Calculated properties

CdZnSe<sub>2</sub> (cadmium zinc selenide) (P3m1), (11-20) surface, outermost layer CdZnSe<sub>2</sub>, subsurface CdZnSe<sub>2</sub>, from the bulk band edges / HSE06 / ionisation energy: 6.09 eV
Pu<sub>2</sub>Ti<sub>2</sub>O<sub>5</sub>Te<sub>2</sub> (I4/mmm) / r²SCAN+rVV10 / exfoliation energy per unit area: 26.7 meV/Å^2 / energy of exfoliation: 37 meV/atom / monolayer work function: 5.15 eV / net magnetic moment of the monolayer: 9.99 μB per formula unit / monolayer thickness excluding van der Waals radii: 10.25 Å
Nb2CP (P63/mmc), (10-11) surface, ending in P over Nb and C / r2SCAN / work function: 4.35 eV
BaUTiO6 (P21/c), (001) surface, ending in O over O and U / r2SCAN / γ<sub>surf</sub>: 0.89 J/m^2
ε-GaSe, missing selenium atom (v<sub>Se</sub>), Wyckoff position 2g (0, 0, 0.35) / r²SCAN+rVV10 with HSE06 band edges / unpaired-electron count n<sub>unp</sub> at a net charge of 0: 0.00 / unpaired-electron count n<sub>unp</sub> at a net charge of -1: 1 / unpaired-electron count n<sub>unp</sub> at a net charge of -2: 0.00
(010) Ge<sub>2</sub>TeSe surface (Pm), outermost layer half a plane of GeSe, subsurface GeTe / r²SCAN+rVV10 / direction-averaged surface stress (tensile positive): 0.3 N/m
Ag<sub>2</sub>TeS<sub>3</sub> (Cc), niobium replacing tellurium (Nb<sub>Te</sub>) / r²SCAN with HSE06 band edges / zero-phonon line for electron capture in charge state +1: 1.29 eV / relaxation energy E<sub>rel</sub> (electron capture, initial charge +1): 0.44 eV / mean phonon energy of the q → q − 1 electron-capture transition with q = +1: 23 meV / HR factor S, lower limit (e⁻ capture, charge state +1): 19.1 / configuration-coordinate crossing-point barrier for electron capture by the +1 charge state: 0.41 eV / peak emission energy E<sub>em</sub> for electron capture at charge +1 (if radiative): 0.85 eV
UAu2Al (Pnma), (010) surface, ending in UAl over Au and, on the other side, ending in Au over Au / r2SCAN / average surface energy: 1.36 J/m^2 / tensile surface stress averaged over both faces and all in-plane directions: 0.0 N/m
MgCrF<sub>6</sub> (magnesium chromium fluoride) (R-3), (01-12) surface, outermost layer F, subsurface 2 F / r²SCAN+U / γ<sub>surf</sub>: 0.37 J/m^2
Cd<sub>2</sub>ZnTe<sub>3</sub> (cadmium zinc telluride) (Cc), hydrogen in an interstitial position (H<sub>i</sub>) / HSE06 / trap level E<sub>t</sub> − E<sub>v</sub> (+1/-1): 1.14 eV / trap depth E<sub>c</sub> − E<sub>t</sub> (+1/-1): 0.63 eV
h-BN (P63/mmc), N on B's site next to N on B's site / HSE06 / trap level E<sub>t</sub> − E<sub>v</sub> (+2/+1): 0.90 eV / trap depth E<sub>c</sub> − E<sub>t</sub> (+2/+1): 4.65 eV / trap level E<sub>t</sub> − E<sub>v</sub> (+1/0): 1.80 eV / trap depth E<sub>c</sub> − E<sub>t</sub> (+1/0): 3.75 eV
Rb<sub>2</sub>SeI<sub>2</sub>Cl<sub>4</sub> (I4/m), hydrogen in an interstitial position (H<sub>i</sub>) / r²SCAN+rVV10 with HSE06 band edges / ZPL energy for hole capture by the 0 charge state: 0.93 eV / Franck-Condon shift d<sub>FC</sub> for capture of a hole by a center of charge 0: 0.76 eV / average phonon energy ⟨ħω⟩ for hole trapping at a defect of charge 0: 32 meV / classical activation energy for non-radiative capture of a hole by the defect with charge 0: 0.01 eV
KNbS<sub>2</sub> (potassium niobium sulfide) (P6<sub>3</sub>/mmc), nitrogen replacing sulfur (N<sub>S</sub>) / r²SCAN with HSE06 band edges / unpaired-electron count n<sub>unp</sub> at a net charge of 0: 1 / unpaired-electron count n<sub>unp</sub> at a net charge of -1: 0.00
Fe3Co (Immm), (001) surface, ending in FeCo over 2 Fe and, on the other side, ending in 2 Fe over FeCo / r2SCAN / average surface energy: 2.66 J/m^2 / tensile surface stress averaged over both faces and all in-plane directions: 1.9 N/m
(110) Sc<sub>5</sub>Sb<sub>4</sub>Te surface (I4/m), outermost layer half a plane of ScTe, subsurface ScSb / r²SCAN+rVV10 / outward relaxation of surface Sc atoms relative to the slab center: -0.33 Å / outward relaxation of surface Te atoms relative to the slab center: 0.15 Å
Co1.5Ru0.5MnSn (Fm-3m), random alloy / r2SCAN / mixing enthalpy: 21.4 meV/atom / regular-solution coefficient of the mixing energy: 0.228 eV per shared site / net spin magnetic moment per atom: 1.20 μB/atom / density: 9.45 g/cm3 / excess volume relative to Vegard's law: 1.0 %
CoMoF6 (R-3), (0001) surface, ending in 3 F over Mo, from the bulk band edges / HSE06 / ionisation energy: 8.01 eV
LaB2O4Cl (P-1), (010) surface, ending in Cl over La, O and O / r2SCAN / energy separation of unfilled surface states below the conduction-band bottom: 0.15 eV / direction-averaged surface stress (tensile positive): -0.5 N/m
Sr3SbBO3 (P63/mmc), F on O's site, in the growth that favours it most / r²SCAN with HSE06 band edges / defect formation energy at the valence band maximum (q = +1): 0.06 eV / defect formation energy at the valence band maximum (q = -1): 4.93 eV
C<sub>2</sub>H<sub>10</sub>As<sub>2</sub>N<sub>2</sub>O<sub>4</sub> (C2/c), missing hydrogen atom (v<sub>H</sub>), Wyckoff position 8f (0.15, 0.19, 0.95) / DD-RSH-CAM (remark: further charges may be stable) / trap level E<sub>t</sub> − E<sub>v</sub> (+1/-1): 2.32 eV / trap depth E<sub>c</sub> − E<sub>t</sub> (+1/-1): 4.30 eV
CaSc2O4 (Cmcm), Cl on O's site, site 4c at 0 0.45 0.25, in the growth that favours it most / r²SCAN with HSE06 band edges (remark: further charges may be stable) / energy of defect formation with the Fermi level at the gap centre: 0.17 eV
Hf<sub>0.75</sub>Zr<sub>0.25</sub>O<sub>2</sub> (P2<sub>1</sub>/c), substitutionally disordered alloy / r2SCAN / mean Zr–O NN distance: 2.16 Å / mean Hf–O NN distance: 2.15 Å
LiGeBO<sub>4</sub> (I-4), missing germanium atom (v<sub>Ge</sub>) / r²SCAN with HSE06 band edges / trap level E<sub>t</sub> − E<sub>v</sub> (+1/0): 2.23 eV / trap depth E<sub>c</sub> − E<sub>t</sub> (+1/0): 4.55 eV / trap level E<sub>t</sub> − E<sub>v</sub> (-3/-4): 4.75 eV / trap depth E<sub>c</sub> − E<sub>t</sub> (-3/-4): 2.04 eV
Y<sub>6</sub>TeO<sub>12</sub> (R-3), native yttrium interstitial (Y<sub>i</sub>), at the defect's most favorable μ limit / r²SCAN with HSE06 band edges (remark: further charges may be stable) / energy of defect formation with the Fermi level at the gap centre: 4.80 eV